Relaxed structures from a DFT study of the gas-phase abstraction Ir(MeCp)(chd) + F → Ir(cyclo[C(CH2)CHCHCHCH])(chd) + HF; chd: 1,3-cyclohexadiene

They can include metastable forms and fragments. Learned potentials proposed many of the starting structures.

The products' complex (12 C, 1 F, 15 H and 1 Ir atoms, doublet), relaxed in ωB97X-D3(BJ):
29
pbc="F F F"
Ir 0.047 0.01 0.221
C 3.175 -1.29 0.321
H 3.985 -0.559 0.312
H 3.277 -2.203 -0.269
H 2.052 1.295 -0.355
C 1.976 -1.03 1.036
C 0.799 -1.872 1.087
H 0.705 -2.838 0.591
C -0.167 -1.287 1.967
H -1.113 -1.727 2.276
C 0.364 -0.018 2.391
H -0.126 0.683 3.065
C 1.663 0.144 1.821
H 2.334 0.985 1.989
C -0.07 0.603 -1.81
H 0.808 0.622 -2.46
C -0.404 1.709 -0.955
H 0.193 2.624 -0.93
C -1.505 1.421 -0.065
H -1.661 2.153 0.736
C -2.777 0.78 -0.601
H -3.378 1.538 -1.134
H -3.387 0.441 0.251
C -2.418 -0.399 -1.517
H -2.85 -1.337 -1.134
H -2.826 -0.259 -2.534
C -0.904 -0.554 -1.59
H -0.558 -1.478 -2.066
F 2.767 1.843 -0.645

The reactants' complex (12 C, 1 F, 15 H and 1 Ir atoms, doublet), relaxed in ωB97X-D3(BJ):
29
pbc="F F F"
Ir 0.124 -0.294 -0.119
C 1.033 1.24 3.025
H -0.018 1.307 3.335
H 1.663 1.126 3.925
H 1.292 2.184 2.528
C 1.235 0.086 2.099
C 2.144 0.023 0.999
H 2.854 0.802 0.725
C 2.084 -1.29 0.418
H 2.732 -1.674 -0.369
C 1.031 -1.995 1.066
H 0.721 -3.021 0.869
C 0.454 -1.108 2.038
H -0.369 -1.356 2.709
C -0.959 -1.429 -1.529
H -0.967 -2.521 -1.479
C 0.103 -0.721 -2.184
H 0.935 -1.252 -2.653
C 0.068 0.701 -1.995
H 0.966 1.248 -2.303
C -1.235 1.474 -2.095
H -1.466 1.659 -3.159
H -1.085 2.449 -1.613
C -2.374 0.715 -1.391
H -2.772 1.323 -0.568
H -3.208 0.5 -2.082
C -1.867 -0.589 -0.8
H -2.561 -1.103 -0.127
F -0.56 1.516 0.728

The reactants' complex (12 C, 1 F, 15 H and 1 Ir atoms, doublet), relaxed in ωB97X-D3(BJ):
29
pbc="F F F"
Ir 0.114 -0.268 -0.12
C 1.046 1.212 3.079
H 0.502 0.881 3.975
H 2.009 1.646 3.393
H 0.447 1.987 2.576
C 1.258 0.075 2.135
C 2.142 0.056 1.01
H 2.849 0.845 0.753
C 2.087 -1.239 0.392
H 2.734 -1.598 -0.408
C 1.047 -1.972 1.034
H 0.748 -2.998 0.818
C 0.481 -1.119 2.041
H -0.327 -1.396 2.719
C -0.926 -1.428 -1.545
H -0.906 -2.52 -1.5
C 0.123 -0.69 -2.188
H 0.972 -1.197 -2.653
C 0.049 0.731 -1.992
H 0.934 1.302 -2.291
C -1.274 1.469 -2.102
H -1.5 1.65 -3.167
H -1.154 2.447 -1.618
C -2.397 0.677 -1.409
H -2.82 1.271 -0.588
H -3.22 0.442 -2.108
C -1.86 -0.615 -0.819
H -2.545 -1.15 -0.153
F -0.614 1.503 0.736
